{"formula": "pristine Ru(0001)", "case": "MoCl5 adsorbed on a full inhibitor layer of trimethoxy(propyl)silane (bound by Si(nPr)(OMe)3 → SiC6H15O3* + ½ H2; 1.9 per nm²), 1.57 nm² supercell", "xc": "optB88-vdW//r2SCAN+rVV10", "remark": "not checked against measurements; its electronic state is in doubt; the inhibitors move aside, over an unknown barrier", "molecular adsorption energy (negative if bound) [eV]": -3.71}
{"formula": "pristine W(110)", "case": "bis(cyclopentadienyl)dimethylhafnium adsorbed on a full inhibitor layer of (dimethylamino)trimethylsilane (bound by SiMe3(NMe2) → SiC5H14N* + ½ H2; 2.0 per nm²), 1.48 nm² supercell", "xc": "optB88-vdW//r2SCAN+rVV10", "remark": "not checked against measurements", "molecular adsorption energy (negative if bound) [eV]": -0.82}
{"formula": "dried non-crystalline SiO₂ featuring exposed, strained Si sites and free OH groups at an areal density of 1.4 nm⁻²", "case": "tetrakis(ethylmethylamido)hafnium adsorbed, 1.45 nm² supercell", "xc": "ωB97M-V//r2SCAN+rVV10", "remark": "not checked against measurements; one patch of a glass that a learned potential made; the slab has a lower form", "molecular adsorption energy (negative if bound) [eV]": -3.89}
{"formula": "amorphous Si3N4 with 4.3 NH2 and 4.3 NH per nm², carrying the product of N-H* + Ru(EtCp)(dmpd) → N-Ru(EtCp)* + Hdmpd", "case": "H2 adsorbed, 1.16 nm² supercell", "xc": "ωB97M-V//r2SCAN+rVV10", "remark": "not checked against measurements; includes a rearrangement of the surface; one patch of a glass that a learned potential made; the precursor's own reaction is doubtful; the reference surface relaxed to a lower form; the slab has a lower form", "molecular adsorption energy (negative if bound) [eV]": -0.27}
{"formula": "bare TiN(100) slab", "case": "tricarbonyl(2,3-dimethylbutadiene)ruthenium adsorbed on a full inhibitor layer of butanethiol (bound by BuSH → C4H9S* + ½ H2; 5.6 per nm²), less one molecule per cell,, 1.78 nm² supercell", "xc": "optB88-vdW//r2SCAN+rVV10", "remark": "not checked against measurements; its electronic state is in doubt; the reference layer relaxed to a lower form", "molecular adsorption energy (negative if bound) [eV]": -0.64}
{"formula": "amorphous Al₂O₃ with 7.2 OH/nm²", "case": "methanesulfonic acid adsorbed, 1.11 nm² supercell", "xc": "rev-vdW-DF2//r2SCAN+rVV10", "remark": "not checked against measurements; one patch of a glass that a learned potential made; the slab has a lower form", "molecular adsorption energy (negative if bound) [eV]": -1.33}